First-principles data

r²SCAN+U predicts that orthorhombic YPu2F11 (#72) has a V/N of 16.6 Å³ per atom.

r2SCAN gives monoclinic Ca2Ag3Ga2 (#12) a V/N of 21.4 Å³ per atom.

r²SCAN+U predicts that monoclinic CaMnCmTiO6 (#7) has a V/N of 11.5 Å³ per atom.

r2SCAN predicts that orthorhombic RaBiO(BO3) (#62) has a V/N of 16.5 Å³ per atom.